First-principles data

With DFT-HSE06, we obtain for a random solid solution of (InxRh1−x)2O3 (x = 0.25) (R-3c, #167) a calculated E_gap with SO coupling of 2.65 eV.
With r²SCAN with HSE06 band edges, we obtain for La substituting for Sr in strontium dialuminate (C2/c, #15) (in the growth that favours it most) (remark: further charges may be stable) a defect formation enthalpy with the Fermi energy at midgap of -1.11 eV.